Computed values

## thermal ALD of NiSi2 on Si-terminated NiSi2(111) using Ni(CO)4, SiH4 and H2 in sequence, doses: 10 Pa for 2 s then 100 Pa for 10 s then 100 Pa for 10 s, with 5 s purges
a mean-field microkinetic model on rev-vdW-DF2 (worse than guessing on published processes) results
remark: this model missed its lab check; growth from the precursor alone may be false; the model has no sink for the precursor's carbon, so any that stays limits growth; saturation is unsure, as dense layers rebuild the surface; unlimited, CVD-like growth from an endless supply of gas
net growth per cycle (GPC) of Ni at 400 °C: 2.2 atoms/nm²
net growth per cycle (GPC) of Si at 400 °C: 4.4 atoms/nm²

## thermal ALD of Ni2Si on Ni-terminated δ-Ni2Si(100) (axes b < a < c) from Ni(EtCp)2, then Si3H8, doses: 10 Pa for 2 s then 100 Pa for 10 s, with 5 s purges
a mean-field microkinetic model on rev-vdW-DF2 (worse than guessing on published processes) results
remark: this model missed its lab check; growth from the precursor alone may be false; the model has no sink for the precursor's carbon, so any that stays limits growth; saturation is unsure, as dense layers rebuild the surface; self-limited growth, off the film's composition, with solid C favoured; the amount may depend on the film's assumed reach; growth that counts as self-limited may still rise with the dose
net growth per cycle (GPC) of Ni at 400 °C: 9.0 atoms/nm²
net growth per cycle (GPC) of Si at 400 °C: 18 atoms/nm²